DFT results

Si on Hf's site next to a vacancy of O in HfSiO4 (I41/amd) (charge -1, spin 1/2, about C1 symmetry, nucleus: O with 2 Si at 1.66 to 1.74 Å and 1 Hf at 2.30 Å, 1.74 Å from the atom with the most spin) was studied in DD-PBE0 on HSE06 geometries, where its isotropic part of the ¹⁷O hyperfine tensor equals -57.1 MHz, its anisotropic part b of the ¹⁷O hyperfine interaction (A∥ = a_iso + 2b) equals -7.12 MHz, its ¹⁷O quadrupole coupling constant equals -5.12 MHz and its spin density integrated over the atom's Voronoi cell equals 0.043 electrons.
The F_O–Al_Ti center in rutile titanium(IV) oxide (charge -1, spin 1/2, about C1 symmetry, nucleus: O with 3 Ti at 1.88 to 2.03 Å, 2.03 Å from the atom with the most spin, mean of 2 alike) was studied in DD-PBE0 on HSE06 geometries, where its isotropic part of the ¹⁷O hyperfine tensor equals 5.25 MHz, its anisotropic part b of the ¹⁷O hyperfine interaction (A∥ = a_iso + 2b) equals -2.39 MHz, its ¹⁷O quadrupole coupling constant equals 1.22 MHz and its spin density integrated over the atom's Voronoi cell equals 0.013 electrons.
Within PBEsol on HSE06 geometries, the Hᵢ–Y_Al center in alpha-aluminum(III) oxide (charge 0, spin 1/2, about C1 symmetry, nucleus: O with 4 Al at 1.87 to 2.01 Å and 1 H at 2.01 Å, 2.01 Å from the atom with the most spin) (remark: this charge is never the stable one) is found to have an isotropic part of the ¹⁷O hyperfine tensor of -41.1 MHz, an anisotropic part b of the ¹⁷O hyperfine interaction (A∥ = a_iso + 2b) of -10.0 MHz, a ¹⁷O quadrupole coupling constant of 1.94 MHz and a spin density integrated over the atom's Voronoi cell of 0.059 electrons.
The Va_O–F_O center in bixbyite yttrium sesquioxide (charge 0, spin 1/2, about C1 symmetry, nucleus: O with 4 Y at 2.21 to 2.29 Å, 4.4 Å from the atom with the most spin) was studied in DD-PBE0 on HSE06 geometries, where its isotropic part of the ¹⁷O hyperfine tensor equals -10.3 MHz, its anisotropic part b of the ¹⁷O hyperfine interaction (A∥ = a_iso + 2b) equals -2.82 MHz and its spin density integrated over the atom's Voronoi cell equals 0.053 electrons.
Within DD-PBE0 on HSE06 geometries, the Si_Ge–Ga_Ge center in rutile germanium(IV) oxide (P4₂/mnm) (charge +1, spin 1, about Cs symmetry, nucleus: O with 1 Si at 1.85 Å, 1 Ge at 2.07 Å and 1 Ga at 2.10 Å, 3.09 Å from the atom with the most spin) is found to have an isotropic part of the ¹⁷O hyperfine tensor of -28.1 MHz, an anisotropic part b of the ¹⁷O hyperfine interaction (A∥ = a_iso + 2b) of -62.4 MHz, a ¹⁷O quadrupole coupling constant of -11.6 MHz and a spin density integrated over the atom's Voronoi cell of 0.810 electrons.
Sc_Hf in polar orthorhombic hafnium(IV) oxide (Pca2₁) (charge +1, spin 1, about C1 symmetry, nucleus: O with 3 Hf at 2.02 to 2.22 Å, 2.57 Å from the atom with the most spin) was studied in HSE06 (remark: a lower, rearranged state exists; the electron may be partly the host's own), where its isotropic part of the ¹⁷O hyperfine tensor equals -7.17 MHz, its anisotropic part b of the ¹⁷O hyperfine interaction (A∥ = a_iso + 2b) equals -7.43 MHz, its ¹⁷O quadrupole coupling constant equals 2.08 MHz, its EFG asymmetry (Vxx − Vyy)/Vzz equals 0.74, its spin density integrated over the atom's Voronoi cell equals 0.085 electrons and its net s-electron spin within the atom's projector augmented-wave sphere equals 0.002 electrons.
Within r2SCAN on HSE06 geometries, P on Si's site next to a vacancy of O in ZrSiO4 (I41/amd) (charge 0, spin 1/2, about Cs symmetry, nucleus: O with 1 Si at 1.63 Å and 2 Zr at 2.16 to 2.19 Å, 2.16 Å from the atom with the most spin) (remark: in a test radical the isotropic part was over 25% off the all-electron value) is found to have an isotropic part of the ¹⁷O hyperfine tensor of 1.97 MHz and an anisotropic part b of the ¹⁷O hyperfine interaction (A∥ = a_iso + 2b) of -1.49 MHz.
The Mg_Ga–In_Ga center in monoclinic gallium sesquioxide (charge 0, spin 1/2, on the Ga site with 6 O at a mean 2.00 Å and the Ga site with 6 O at a mean 2.00 Å, about C1 symmetry, nucleus: O with 2 Ga at 1.80 to 1.82 Å and 1 Mg at 1.97 Å, 2.87 Å from the atom with the most spin) was studied in HSE06, where its isotropic part of the ¹⁷O hyperfine tensor equals -4.96 MHz, its anisotropic part b of the ¹⁷O hyperfine interaction (A∥ = a_iso + 2b) equals -5.15 MHz, its ¹⁷O quadrupole coupling constant equals 5.47 MHz, its EFG asymmetry (Vxx − Vyy)/Vzz equals 0.62, its spin density integrated over the atom's Voronoi cell equals 0.028 electrons and its net s-electron spin within the atom's projector augmented-wave sphere equals 0.001 electrons.
Within DD-PBE0 on HSE06 geometries, the Hf_Zr–Ga_Zr center in m-zirconium(IV) oxide (charge 0, spin 1/2, about C1 symmetry, nucleus: O with 1 Ga at 1.91 Å and 2 Zr at 2.03 to 2.15 Å, 2.74 Å from the atom with the most spin) (remark: a lower, rearranged state exists) is found to have an isotropic part of the ¹⁷O hyperfine tensor of -3.45 MHz, an anisotropic part b of the ¹⁷O hyperfine interaction (A∥ = a_iso + 2b) of -3.94 MHz, a ¹⁷O quadrupole coupling constant of -2.30 MHz and a spin density integrated over the atom's Voronoi cell of 0.020 electrons.
Os_Ti in antiferrodistortive strontium titanium trioxide (charge +1, spin 3/2, about C1 symmetry, nucleus: O with 2 Ti at 1.87 to 2.04 Å and 2 Sr at 2.69 to 2.70 Å, 4.3 Å from the atom with the most spin) was studied in DD-PBE0 on HSE06 geometries (remark: some of the distortion may be the host's own), where its isotropic part of the ¹⁷O hyperfine tensor equals -0.33 MHz, its anisotropic part b of the ¹⁷O hyperfine interaction (A∥ = a_iso + 2b) equals -0.50 MHz, its ¹⁷O quadrupole coupling constant equals -0.86 MHz and its spin density integrated over the atom's Voronoi cell equals 0.007 electrons.
Within PBEsol on HSE06 geometries, the Si_Hf–F_O center in ordered Hf₀.₅Zr₀.₅O₂ (Pc) (polar orthorhombic phase, Hf and Zr in alternate (001) planes, charge 0, spin 1/2, on the O site with 2 Hf and 1 Zr at a mean 2.11 Å, about C1 symmetry, nucleus: O with 1 Hf at 2.09 Å and 2 Zr at 2.09 to 2.17 Å, 2.53 Å from the atom with the most spin) (remark: this charge is never the stable one) is found to have an isotropic part of the ¹⁷O hyperfine tensor of -30.3 MHz, an anisotropic part b of the ¹⁷O hyperfine interaction (A∥ = a_iso + 2b) of -3.82 MHz, a ¹⁷O quadrupole coupling constant of 1.05 MHz and a spin density integrated over the atom's Voronoi cell of 0.041 electrons.
Within HSE06, the Sn_Si–As_Si center in low quartz (silicon(IV) oxide) (charge 0, spin 1/2, about C1 symmetry, nucleus: O with 1 As at 1.74 Å and 1 Sn at 1.93 Å, 1.74 Å from the atom with the most spin) (remark: this charge is never the stable one) is found to have an isotropic part of the ¹⁷O hyperfine tensor of -11.8 MHz, an anisotropic part b of the ¹⁷O hyperfine interaction (A∥ = a_iso + 2b) of -5.49 MHz, a ¹⁷O quadrupole coupling constant of -7.88 MHz, an EFG asymmetry (Vxx − Vyy)/Vzz of 0.57, a spin density integrated over the atom's Voronoi cell of 0.028 electrons and a net s-electron spin within the atom's projector augmented-wave sphere of 0.001 electrons.
Within r2SCAN on HSE06 geometries, the Cu_Zn–Al_Zn center in zinc monoxide (ZnO) (charge +1, spin 1/2, about Cs symmetry, nucleus: O with 4 Zn at 1.97 to 1.98 Å, 4.98 Å from the atom with the most spin) (remark: in a test radical the isotropic part was over 25% off the all-electron value) is found to have an isotropic part of the ¹⁷O hyperfine tensor of -1.88 MHz and an anisotropic part b of the ¹⁷O hyperfine interaction (A∥ = a_iso + 2b) of -1.14 MHz.
Cr_La in A-type lanthanum sesquioxide (charge +1, spin 1, about C3v symmetry, nucleus: O with 1 Cr at 1.82 Å and 3 La at 2.40 to 2.41 Å, 1.82 Å from the atom with the most spin) was studied in r2SCAN on HSE06 geometries (remark: in a test radical the isotropic part was over 25% off the all-electron value), where its isotropic part of the ¹⁷O hyperfine tensor equals -3.31 MHz and its anisotropic part b of the ¹⁷O hyperfine interaction (A∥ = a_iso + 2b) equals 3.88 MHz.
The O_As–As_Ga center in gallium monoarsenide (GaAs) (charge 0, spin 1/2, about C3v symmetry, nucleus: O with 3 Ga at 1.98 Å, part of the defect, 3.11 Å from the atom with the most spin) was studied in HSE06 (remark: this charge is never the stable one; the cell is far too small for this state), where its isotropic part of the ¹⁷O hyperfine tensor equals -177 MHz, its anisotropic part b of the ¹⁷O hyperfine interaction (A∥ = a_iso + 2b) equals -1.86 MHz, its ¹⁷O quadrupole coupling constant equals 8.13 MHz, its EFG asymmetry (Vxx − Vyy)/Vzz equals 0.00, its spin density integrated over the atom's Voronoi cell equals 0.040 electrons and its net s-electron spin within the atom's projector augmented-wave sphere equals 0.018 electrons.
The S_N–O_N center in aluminium nitride (AlN) (charge +1, spin 1/2, about C1 symmetry, nucleus: O with 4 Al at 1.87 to 2.04 Å, part of the defect, 1.97 Å from the atom with the most spin) was studied in DD-PBE0 on HSE06 geometries (remark: this charge is never the stable one), where its isotropic part of the ¹⁷O hyperfine tensor equals -184 MHz, its anisotropic part b of the ¹⁷O hyperfine interaction (A∥ = a_iso + 2b) equals -10.7 MHz, its ¹⁷O quadrupole coupling constant equals 1.15 MHz and its spin density integrated over the atom's Voronoi cell equals 0.094 electrons.
Tc_Mg in magnesium monoxide (MgO) (charge +3, spin 1, about D4h symmetry, nucleus: O with 1 Tc at 2.01 Å and 5 Mg at 2.16 to 2.28 Å, 2.01 Å from the atom with the most spin, mean of 2 alike) was studied in PBEsol on HSE06 geometries, where its isotropic part of the ¹⁷O hyperfine tensor equals -1.05 MHz, its anisotropic part b of the ¹⁷O hyperfine interaction (A∥ = a_iso + 2b) equals 4.87 MHz, its ¹⁷O quadrupole coupling constant equals -3.00 MHz and its spin density integrated over the atom's Voronoi cell equals 0.122 electrons.